Q: What does DFT-LDA give for the neutral Te vacancy (next to 3 Zr) in trigonal ZrTiSe2Te2 (space group P3m1, No. 156) (cell size N_atoms = 24)?
A: The D(E) averaged from about 0.4 eV below to about 0.4 eV above EF is 0.588 states/eV per atom.

Q: What does WC give for hexagonal Ti3Pt2NiAl3 (space group P-62m, No. 189)?
A: The D(E) averaged from about 0.4 eV below to about 0.4 eV above EF is 0.646 states/eV per atom.

Task: estimate the r2SCAN meta-GGA result for the (001) surface of monoclinic VNiGe (space group P21/m, No. 11) (20.1 Å thick film).
Answer: electron work function 4.22 eV

Q: What does HSE06 hybrid DFT give for monoclinic Ge5Si9C2 (space group Pm, No. 6)?
A: The calculated E_LUMO − E_HOMO is 0.130 eV.